At the DFT (PBE) level, TaGeSi [Fdd2] shows a density ρ of 9.950 g/cm^3, an average nearest-neighbor distance ⟨d$_{NN}$⟩ of 2.598 Å, a cell parameter a of 4.913 Å, a b-axis length of 8.811 Å, a lattice parameter c of 8.688 Å and an average bond length from Ta to its 14 closest atoms of 2.939 Å. At the DFT (PBEsol) level, NbTaCN [P321] (m/n superlattice, m = 1, n = 1) shows a density ρ of 10.76 g/cm^3, an average nearest-neighbor distance ⟨d$_{NN}$⟩ of 2.098 Å, a cell parameter a of 5.228 Å, a lattice parameter c of 5.866 Å, an average bond length from N to its 5 closest atoms of 2.160 Å and an average bond length from C to its 5 closest atoms of 2.146 Å. According to DFT (PBEsol), ScInO3 [P3m1] (3 + 3 superlattice) has a density ρ of 5.926 g/cm^3, an average nearest-neighbor distance ⟨d$_{NN}$⟩ of 2.123 Å, a cell parameter a of 3.386 Å, a lattice parameter c of 17.59 Å, an average bond length from Sc to its 7 closest atoms of 2.217 Å and an average bond length from In to its 7 closest atoms of 2.301 Å. At the DFT-LDA level, Sn$_{2}$MgI$_{6}$ [P$\bar{3}$1m] shows a density ρ of 5.185 g/cm^3, an average nearest-neighbor distance ⟨d$_{NN}$⟩ of 2.942 Å, a cell parameter a of 7.473 Å, a lattice parameter c of 6.774 Å and an average bond length from I to its 3 closest atoms of 3.043 Å. At the DFT (PBE) level, In2AlGaN4 [I-4] (superlattice with 1/1 periodicity) shows a density ρ of 5.922 g/cm^3, an average nearest-neighbor distance ⟨d$_{NN}$⟩ of 1.988 Å, a cell parameter a of 4.783 Å, a lattice parameter c of 9.374 Å, an average bond length from Al to its 4 closest atoms of 1.912 Å and an average bond length from Ga to its 4 closest atoms of 1.981 Å. At the DFT (PBEsol) level, AlInGa4P6 [P3m1] (1 + 1 superlattice) shows a density ρ of 3.997 g/cm^3, an average nearest-neighbor distance ⟨d$_{NN}$⟩ of 2.367 Å, a cell parameter a of 3.898 Å, a lattice parameter c of 19.15 Å, an average bond length from In to its 4 closest atoms of 2.483 Å and an average bond length from Al to its 4 closest atoms of 2.375 Å. According to DFT (PBEsol), Cr$_{2}$Ti$_{2}$CN$_{3}$ [Cmm2] (m/n superlattice, m = 2, n = 2) has a density ρ of 5.910 g/cm^3, an average nearest-neighbor distance ⟨d$_{NN}$⟩ of 2.043 Å, a cell parameter a of 5.925 Å, a b-axis length of 8.321 Å, a lattice parameter c of 5.785 Å and an average bond length from Ti to its 6 closest atoms of 2.092 Å. According to DFT (PBEsol), lanthanum yttrium oxide [P$\bar{3}$m1] (m/n superlattice, m = 2, n = 2) has a density ρ of 6.279 g/cm^3, an average nearest-neighbor distance ⟨d$_{NN}$⟩ of 2.338 Å, a cell parameter a of 3.783 Å, a lattice parameter c of 11.77 Å, an average bond length from La to its 7 closest atoms of 2.479 Å and an average bond length from Y to its 7 closest atoms of 2.391 Å. At the DFT (PBE) level, NbTaK$_{2}$O$_{6}$ [Fm$\bar{3}$m] (m/n superlattice, m = 1, n = 1) shows a density ρ of 5.696 g/cm^3, an average nearest-neighbor distance ⟨d$_{NN}$⟩ of 2.180 Å, a cell parameter a of 8.054 Å, an average bond length from Nb to its 6 closest atoms of 2.012 Å and an average bond length from Ta to its 6 closest atoms of 2.015 Å. At the DFT (PBEsol) level, TiHfPb$_{2}$N$_{4}$ [Pmc2$_{1}$] (m/n superlattice, m = 2, n = 2) shows a density ρ of 8.682 g/cm^3, an average nearest-neighbor distance ⟨d$_{NN}$⟩ of 2.051 Å, a cell parameter a of 6.027 Å, a b-axis length of 8.199 Å, a lattice parameter c of 5.393 Å and an average bond length from Ti to its 4 closest atoms of 1.923 Å. According to r2SCAN meta-GGA, ScLuLa$_{6}$ [Pmm2] (m/n superlattice, m = 2, n = 2) has a density ρ of 6.248 g/cm^3, an average nearest-neighbor distance ⟨d$_{NN}$⟩ of 3.536 Å, a cell parameter a of 3.740 Å, a b-axis length of 11.81 Å, a lattice parameter c of 12.68 Å and an average bond length from Sc to its 12 closest atoms of 3.631 Å. At the DFT (PBE) level, Hg$_{2}$Cd$_{2}$S$_{3}$Se [Pmm2] (m/n superlattice, m = 2, n = 2) shows a density ρ of 6.053 g/cm^3, an average nearest-neighbor distance ⟨d$_{NN}$⟩ of 2.595 Å, a cell parameter a of 4.265 Å, a b-axis length of 8.545 Å, a lattice parameter c of 12.06 Å and an average bond length from Cd to its 4 closest atoms of 2.602 Å. According to DFT (PBEsol), Ti$_{2}$NbVSi$_{3}$Pd [Pmmm] (m/n superlattice, m = 2, n = 2) has a density ρ of 6.329 g/cm^3, an average nearest-neighbor distance ⟨d$_{NN}$⟩ of 2.574 Å, a cell parameter a of 3.453 Å, a b-axis length of 4.132 Å, a lattice parameter c of 15.82 Å and an average bond length from V to its 12 closest atoms of 2.701 Å. At the DFT (PBEsol) level, Co2PdPtNi2 [P3m1] (2 + 2 superlattice) shows a density ρ of 12.20 g/cm^3, an average nearest-neighbor distance ⟨d$_{NN}$⟩ of 2.479 Å, a cell parameter a of 2.610 Å, a lattice parameter c of 24.77 Å, an average bond length from Pd to its 12 closest atoms of 2.615 Å and an average bond length from Pt to its 12 closest atoms of 2.624 Å. According to DFT (PBE), ZrLu [P$\bar{3}$m1] (m/n superlattice, m = 2, n = 2) has a density ρ of 8.518 g/cm^3, an average nearest-neighbor distance ⟨d$_{NN}$⟩ of 3.209 Å, a cell parameter a of 3.360 Å, a lattice parameter c of 10.61 Å, an average bond length from Lu to its 12 closest atoms of 3.363 Å and an average bond length from Zr to its 12 closest atoms of 3.285 Å. At the DFT-LDA level, In2GaAlAs2P2 [Pmm2] (3 + 3 superlattice) shows a density ρ of 4.762 g/cm^3, an average nearest-neighbor distance ⟨d$_{NN}$⟩ of 2.440 Å, a cell parameter a of 4.042 Å, a b-axis length of 8.101 Å, a lattice parameter c of 17.19 Å and an average bond length from As to its 4 closest atoms of 2.511 Å. At the DFT-LDA level, WMoGe$_{2}$Si$_{2}$ [P4mm] (m/n superlattice, m = 1, n = 1) shows a density ρ of 9.577 g/cm^3, an average nearest-neighbor distance ⟨d$_{NN}$⟩ of 2.608 Å, a cell parameter a of 3.236 Å, a lattice parameter c of 7.966 Å, an average bond length from W to its 10 closest atoms of 2.646 Å and an average bond length from Mo to its 10 closest atoms of 2.639 Å. At the DFT (PBE) level, alpha-tantalum shows a density ρ of 16.43 g/cm^3, an average nearest-neighbor distance ⟨d$_{NN}$⟩ of 2.875 Å, a cell parameter a of 3.319 Å and an average bond length from Ta to its 8 closest atoms of 2.875 Å. Experiment gives it a density of 16.65 g/cm³ (initial density of shock-compression samples) and a = 3.303 Å (bcc, bulk). At the DFT (PBEsol) level, Sn$_{2}$Pb$_{2}$S$_{2}$TeSe [Pm] (m/n superlattice, m = 3, n = 3) shows a density ρ of 7.068 g/cm^3, an average nearest-neighbor distance ⟨d$_{NN}$⟩ of 2.906 Å, a cell parameter a of 7.340 Å, a b-axis length of 12.77 Å, a lattice parameter c of 7.366 Å and a lattice parameter β (conventional cell) of 109.7 °. According to DFT (PBE), ordered PbSe$_{0.5}$S$_{0.5}$ [P4/mmm] (m/n superlattice, m = 1, n = 1) has a density ρ of 7.622 g/cm^3, an average nearest-neighbor distance ⟨d$_{NN}$⟩ of 3.057 Å, a cell parameter a of 4.327 Å, a lattice parameter c of 6.114 Å, an average bond length from S to its 6 closest atoms of 3.059 Å and an average bond length from Se to its 6 closest atoms of 3.059 Å. At the DFT (PBEsol) level, ZrHf$_{2}$CBN [Pm] (m/n superlattice, m = 1, n = 1) shows a density ρ of 10.72 g/cm^3, an average nearest-neighbor distance ⟨d$_{NN}$⟩ of 2.299 Å, a cell parameter a of 5.698 Å, a b-axis length of 3.277 Å, a lattice parameter c of 8.046 Å and a lattice parameter β (conventional cell) of 90.06 °. At the DFT (PBE) level, NiCoFe$_{2}$B$_{4}$ [Pm] (m/n superlattice, m = 1, n = 1) shows a density ρ of 7.170 g/cm^3, an average nearest-neighbor distance ⟨d$_{NN}$⟩ of 1.960 Å, a cell parameter a of 3.976 Å, a b-axis length of 2.985 Å, a lattice parameter c of 5.320 Å and a lattice parameter β (conventional cell) of 90.93 °. At the r2SCAN meta-GGA level, Ag$_{2}$ScLaO$_{4}$ [P2/m] (m/n superlattice, m = 1, n = 1) shows a density ρ of 5.843 g/cm^3, an average nearest-neighbor distance ⟨d$_{NN}$⟩ of 2.099 Å, a cell parameter a of 6.125 Å, a b-axis length of 3.493 Å, a lattice parameter c of 6.505 Å and a lattice parameter β (conventional cell) of 108.8 °. According to DFT (PBEsol), zirconium carbide [P6$_{3}$/mmc] has a density ρ of 6.739 g/cm^3, an average nearest-neighbor distance ⟨d$_{NN}$⟩ of 2.336 Å, a cell parameter a of 3.360 Å, a lattice parameter c of 5.205 Å and an average bond length from C to its 6 closest atoms of 2.336 Å. As measured, ZrC (cubic, Fm-3m) has a density of 6.56 g/cm³ (theoretical density).